HSE run on CsRb2Cu3(AsO4)2 (space group R-3m) finished: theoretical smallest direct band-gap energy E_g,dir = 3.48 eV, theoretical fundamental gap including spin–orbit effects = 3.44 eV
HSE run on BaPd(SeO3)2 (space group C2/c, No. 15) finished: theoretical smallest direct band-gap energy E_g,dir = 3.79 eV, mass per unit volume = 4.70 g/cc, decomposition energy (negative if stable) = -18 meV atom⁻¹
optB86b-vdW run on HfSnCl2F4 (space group Cm) finished: theoretical smallest direct band-gap energy E_g,dir = 4.28 eV
HSE run on Y6Mg3O2N2Se6F2 (space group P-1) finished: theoretical smallest direct band-gap energy E_g,dir = 3.52 eV
HSE run on Fe2GeO4 (space group Fd-3m) finished: theoretical smallest direct band-gap energy E_g,dir = 2.15 eV, mass per unit volume = 5.52 g/cc, decomposition energy (negative if stable) = -26 meV atom⁻¹; vs measured: optical gap 2.3 eV (spinel, single crystal, approximate, optical absorption edge), density 5.51 g/cm³ (brunogeierite, calculated from X-ray cell)
HSE run on YScO3 (space group P63cm) finished: theoretical smallest direct band-gap energy E_g,dir = 4.89 eV, theoretical fundamental gap including spin–orbit effects = 4.88 eV, mass per unit volume = 4.54 g/cc, decomposition energy (negative if stable) = 26 meV atom⁻¹; vs measured: YScO3 (perovskite, Pnma): density 4.931 g/cm³ (from unit-cell volume); YScO3 (phase not stated): band gap 5.8 eV (film, co-sputtered on Ge)
HSE run on Cs2MgBeAs2 (space group Ibam, No. 72) finished: theoretical smallest direct band-gap energy E_g,dir = 1.50 eV, theoretical fundamental gap including spin–orbit effects = 1.41 eV
HSE run on AgPb4V3O12 (space group P-3) finished: theoretical smallest direct band-gap energy E_g,dir = 4.04 eV, mass per unit volume = 6.41 g/cc, decomposition energy (negative if stable) = -16 meV atom⁻¹
HSE run on LiInP2Se6 (space group P-31c, No. 163) finished: theoretical smallest direct band-gap energy E_g,dir = 2.19 eV, theoretical fundamental gap including spin–orbit effects = 1.92 eV
HSE run on GaGeS (space group R-3m, No. 166) finished: theoretical smallest direct band-gap energy E_g,dir = 0.69 eV, theoretical fundamental gap including spin–orbit effects = 0.58 eV
HSE run on zinc fluoride (ZnF2) (space group Fm-3m, No. 225) finished: theoretical smallest direct band-gap energy E_g,dir = 6.99 eV; vs measured: ZnF2 (P42/mnm): band gap 7.0 eV
HSE run on In4Ga3O9(AsO4) (space group R-3, No. 148) finished: theoretical smallest direct band-gap energy E_g,dir = 3.43 eV, theoretical fundamental gap including spin–orbit effects = 3.37 eV